Computed values

m-HfO₂ (111) slab in vacuum (P21/c, 5 cation layers), double-sided H₂O adsorption, 4 per side per 49 Å² cell by one-shot HSE06 on r2SCAN+rVV10 orbitals and geometries (remark: this method missed its lab check; sensitive to the arrangement of H; the k-mesh can miss a band edge) -> ionisation energy (from the bulk band edge, mean of both faces) 7.04 eV
m-Hf₀.₅Zr₀.₅O₂ (101) slab in vacuum (P21/c, 7 cation layers), alternating Hf and Zr planes, bare surfaces by HSE06 on r2SCAN+rVV10 geometries (remark: not checked against measurements; the k-mesh can miss a band edge) -> ionisation energy (mean of both faces) 7.12 eV, electron affinity (mean of both faces) 1.56 eV, calculated band gap (counting any surface states) 5.56 eV
m-ZrO₂ (1̄01) slab in vacuum (P21/c, 8 cation layers), oxygen replaced with nitrogen on both faces, 1 × (3 out, 2 in) per face per 35 Å² cell by r2SCAN+rVV10 (remark: the same calculation in HSE06 missed its lab check; the k-mesh can miss a band edge) -> ionisation energy (from the bulk band edge, mean of both faces) 6.92 eV